Relaxed structures from a DFT study of cyclo[CCHCHCHCH] adsorbed on Al/Ir-terminated IrAl(110) precovered with 4.9 AlCl per nm²

They can include metastable forms and reference structures, such as a clean host or a free molecule. Learned potentials proposed many of the starting structures, and made any amorphous part.

A slab (Al37C5Cl5H4Ir32), relaxed in rev-vdW-DF2 with the first 32 atoms held:
83
Lattice="10.4141 0 0 -3.4714 9.8185 0 0 0 22.5" pbc="T T F"
Ir 0.868 1.227 6
Al 3.471 1.227 6
Ir 6.075 1.227 6
Al 8.678 1.227 6
Al 0 3.682 6
Ir 2.603 3.682 6
Al 5.207 3.682 6
Ir 7.81 3.682 6
Ir -0.868 6.136 6
Al 1.736 6.136 6
Ir 4.339 6.136 6
Al 6.943 6.136 6
Al -1.736 8.591 6
Ir 0.868 8.591 6
Al 3.471 8.591 6
Ir 6.075 8.591 6
Al 0 0 8.126
Ir 2.603 0 8.126
Al 5.207 0 8.126
Ir 7.81 0 8.126
Ir -0.868 2.455 8.126
Al 1.736 2.455 8.126
Ir 4.339 2.455 8.126
Al 6.943 2.455 8.126
Al -1.736 4.909 8.126
Ir 0.868 4.909 8.126
Al 3.471 4.909 8.126
Ir 6.075 4.909 8.126
Ir -2.603 7.364 8.126
Al 0 7.364 8.126
Ir 2.603 7.364 8.126
Al 5.207 7.364 8.126
Ir 0.857 1.226 10.225
Ir 6.07 1.237 10.247
Al -0.004 3.676 10.246
Ir 2.577 3.702 10.242
Al 5.206 3.674 10.245
Al 1.742 6.142 10.245
Al -1.752 8.596 10.246
Ir 0.893 8.586 10.227
Al 3.464 1.231 10.253
Al 8.671 1.236 10.254
Ir 7.785 3.684 10.261
Ir -0.875 6.131 10.254
Ir 4.349 6.142 10.271
Al 6.938 6.128 10.276
Al 3.472 8.611 10.25
Ir 6.092 8.584 10.259
Ir -0.835 2.518 12.345
Ir 4.333 2.505 12.335
Al -0.036 7.403 12.284
Ir -0.931 9.764 12.329
Al 5.115 0.07 12.442
Al 1.784 2.377 12.398
Al 3.444 4.924 12.394
Al 8.664 4.912 12.367
Al 5.203 7.384 12.376
Ir 4.302 9.804 12.353
Al 10.346 0.067 12.482
Ir 0.886 4.937 12.466
Ir 5.983 4.863 12.496
Ir 7.781 7.347 12.512
Ir 2.578 7.399 12.461
Al 7.002 2.386 12.608
C 5.922 3.599 14.227
Al 0.022 3.527 14.324
Al 1.464 6.37 14.345
Al 3.579 8.738 14.349
Al 6.85 6.121 14.405
Al -1.568 8.705 14.411
C 4.587 2.973 14.483
H 3.763 3.651 14.753
C 6.835 2.883 15.024
H 7.905 3.057 15.098
C 4.811 1.9 15.453
C 6.142 1.878 15.788
Cl 0.157 7.349 15.841
H 4.014 1.306 15.901
Cl -2.417 9.6 16.147
Cl 0.132 3.622 16.432
Cl 3.77 8.206 16.394
H 6.617 1.227 16.521
Cl 6.923 6.058 16.499

A slab (Al37C5Cl5H4Ir32), relaxed in rev-vdW-DF2 with the first 32 atoms held:
83
Lattice="10.4141 0 0 -3.4714 9.8185 0 0 0 22.5" pbc="T T F"
Ir 0.868 1.227 6
Al 3.471 1.227 6
Ir 6.075 1.227 6
Al 8.678 1.227 6
Al 0 3.682 6
Ir 2.603 3.682 6
Al 5.207 3.682 6
Ir 7.81 3.682 6
Ir -0.868 6.136 6
Al 1.736 6.136 6
Ir 4.339 6.136 6
Al 6.943 6.136 6
Al -1.736 8.591 6
Ir 0.868 8.591 6
Al 3.471 8.591 6
Ir 6.075 8.591 6
Al 0 0 8.126
Ir 2.603 0 8.126
Al 5.207 0 8.126
Ir 7.81 0 8.126
Ir -0.868 2.455 8.126
Al 1.736 2.455 8.126
Ir 4.339 2.455 8.126
Al 6.943 2.455 8.126
Al -1.736 4.909 8.126
Ir 0.868 4.909 8.126
Al 3.471 4.909 8.126
Ir 6.075 4.909 8.126
Ir -2.603 7.364 8.126
Al 0 7.364 8.126
Ir 2.603 7.364 8.126
Al 5.207 7.364 8.126
Ir 0.88 1.224 10.239
Al 3.463 1.227 10.246
Al 8.692 1.227 10.244
Al 0.013 3.677 10.239
Ir -0.868 6.129 10.219
Al 1.736 6.134 10.241
Al 6.945 6.126 10.246
Al -1.732 8.59 10.243
Ir 0.898 8.574 10.241
Ir 6.057 8.607 10.245
Ir 6.072 1.239 10.275
Ir 2.619 3.658 10.257
Al 5.196 3.676 10.275
Ir 7.791 3.697 10.253
Ir 4.34 6.133 10.276
Al 3.477 8.598 10.259
Ir 2.641 0.009 12.326
Ir 9.544 2.417 12.32
Ir 0.914 4.959 12.321
Ir 7.783 7.297 12.321
Al 6.954 2.462 12.371
Al -1.638 4.858 12.438
Al 3.469 4.896 12.37
Al -0.085 7.387 12.387
Al 5.24 7.359 12.359
Al -3.384 9.769 12.447
Al 1.748 9.803 12.394
Ir 7.845 0.003 12.485
Ir 4.313 2.358 12.519
Ir 6.068 4.88 12.519
Ir 2.61 7.392 12.487
Al 1.641 2.489 12.602
C 3.115 1.846 14.226
Al 8.769 1.448 14.343
Al 1.543 6.084 14.323
Al 5.195 3.616 14.424
Al 7.126 6.244 14.355
Al 3.633 8.516 14.389
C 2.973 0.379 14.477
H 0.412 9.646 14.758
C 2.113 2.462 15.001
H 1.919 3.527 15.084
C 1.867 0.223 15.423
C 1.385 1.467 15.748
H -1.9 9.091 15.868
Cl 8.094 1.975 16.277
Cl 1.227 6.097 16.4
Cl 7.633 6.225 16.394
Cl 4.278 8.118 16.35
H 0.603 1.693 16.473
Cl 4.868 3.86 16.479

A slab (Al37C5Cl5H4Ir32), relaxed in rev-vdW-DF2 with the first 32 atoms held:
83
Lattice="10.4141 0 0 -3.4714 9.8185 0 0 0 22.5" pbc="T T F"
Ir 0.868 1.227 6
Al 3.471 1.227 6
Ir 6.075 1.227 6
Al 8.678 1.227 6
Al 0 3.682 6
Ir 2.603 3.682 6
Al 5.207 3.682 6
Ir 7.81 3.682 6
Ir -0.868 6.136 6
Al 1.736 6.136 6
Ir 4.339 6.136 6
Al 6.943 6.136 6
Al -1.736 8.591 6
Ir 0.868 8.591 6
Al 3.471 8.591 6
Ir 6.075 8.591 6
Al 0 0 8.126
Ir 2.603 0 8.126
Al 5.207 0 8.126
Ir 7.81 0 8.126
Ir -0.868 2.455 8.126
Al 1.736 2.455 8.126
Ir 4.339 2.455 8.126
Al 6.943 2.455 8.126
Al -1.736 4.909 8.126
Ir 0.868 4.909 8.126
Al 3.471 4.909 8.126
Ir 6.075 4.909 8.126
Ir -2.603 7.364 8.126
Al 0 7.364 8.126
Ir 2.603 7.364 8.126
Al 5.207 7.364 8.126
Ir 6.046 1.25 10.245
Al 5.203 3.675 10.249
Ir 4.357 6.104 10.225
Al 6.944 6.135 10.228
Al -1.731 8.597 10.249
Ir 0.836 8.61 10.245
Al 3.469 8.593 10.243
Ir 6.111 8.585 10.225
Ir 0.893 1.206 10.255
Al 3.466 1.231 10.257
Al 8.688 1.232 10.255
Al -0.005 3.685 10.287
Ir 2.632 3.665 10.255
Ir 7.79 3.71 10.27
Ir -0.901 6.146 10.271
Al 1.733 6.125 10.255
Ir 2.628 7.398 12.33
Al 5.169 7.39 12.272
Ir 4.314 9.783 12.331
Ir -0.8 2.407 12.352
Al 7.027 2.372 12.361
Al 1.719 2.466 12.425
Ir 0.935 4.86 12.353
Ir 6.045 4.915 12.436
Al 0.105 7.311 12.361
Ir 7.794 7.39 12.435
Al 1.762 9.799 12.393
Al 10.33 0.022 12.467
Ir 4.344 2.449 12.518
Al 8.635 4.939 12.523
Al 3.422 4.98 12.467
Ir -0.861 9.814 12.518
C -0.846 4.281 14.139
Al 6.701 6.308 14.338
Al 3.554 8.53 14.327
Al 5.398 3.606 14.37
Al -1.604 8.435 14.37
Al 3.424 1.26 14.452
C -0.893 2.882 14.553
C 0.458 4.79 14.555
H 8.581 2.414 14.858
H 0.587 5.831 14.862
C 0.32 2.615 15.336
C 1.112 3.732 15.337
Cl 5.329 7.266 15.798
H 0.512 1.691 15.88
H 2.046 3.857 15.884
Cl 2.571 9.216 16.096
Cl 6.033 3.753 16.388
Cl -1.55 7.776 16.386
Cl 3.278 1.354 16.555

A slab (Al37Cl5Ir32), relaxed in rev-vdW-DF2 with the first 32 atoms held:
74
Lattice="10.4141 0 0 -3.4714 9.8185 0 0 0 22.5" pbc="T T F"
Ir 0.868 1.227 6
Al 3.471 1.227 6
Ir 6.075 1.227 6
Al 8.678 1.227 6
Al 0 3.682 6
Ir 2.603 3.682 6
Al 5.207 3.682 6
Ir 7.81 3.682 6
Ir -0.868 6.136 6
Al 1.736 6.136 6
Ir 4.339 6.136 6
Al 6.943 6.136 6
Al -1.736 8.591 6
Ir 0.868 8.591 6
Al 3.471 8.591 6
Ir 6.075 8.591 6
Al 0 0 8.126
Ir 2.603 0 8.126
Al 5.207 0 8.126
Ir 7.81 0 8.126
Ir -0.868 2.455 8.126
Al 1.736 2.455 8.126
Ir 4.339 2.455 8.126
Al 6.943 2.455 8.126
Al -1.736 4.909 8.126
Ir 0.868 4.909 8.126
Al 3.471 4.909 8.126
Ir 6.075 4.909 8.126
Ir -2.603 7.364 8.126
Al 0 7.364 8.126
Ir 2.603 7.364 8.126
Al 5.207 7.364 8.126
Ir 0.864 1.228 10.229
Ir 6.1 1.213 10.223
Ir 2.562 3.714 10.249
Ir 7.809 3.674 10.225
Ir -0.865 6.127 10.24
Ir 4.312 6.147 10.248
Ir 0.899 8.581 10.225
Ir 6.093 8.587 10.247
Al 3.485 1.249 10.262
Al 8.677 1.232 10.262
Al 0 3.669 10.267
Al 5.195 3.657 10.251
Al 1.743 6.133 10.266
Al 6.935 6.13 10.268
Al -1.741 8.604 10.262
Al 3.477 8.601 10.267
Ir 4.361 2.464 12.287
Ir 6.087 4.907 12.342
Al -0.03 7.393 12.277
Ir -0.898 9.787 12.344
Ir -0.843 2.487 12.363
Al 8.672 4.892 12.364
Al 5.217 7.364 12.361
Ir 4.301 9.806 12.368
Al 5.135 0.055 12.468
Al 10.357 0.051 12.488
Al 1.806 2.383 12.45
Ir 0.889 4.91 12.494
Al 3.539 4.869 12.501
Ir 2.595 7.364 12.478
Ir 7.803 7.367 12.486
Al 6.952 2.463 12.575
Al 6.877 5.988 14.332
Al -0.049 3.505 14.362
Al 1.438 6.357 14.358
Al -1.572 8.681 14.41
Al 3.62 8.694 14.353
Cl 0.137 7.356 15.843
Cl -2.56 9.473 16.115
Cl 7.013 5.736 16.41
Cl 3.716 8.383 16.436
Cl 0.169 3.627 16.453
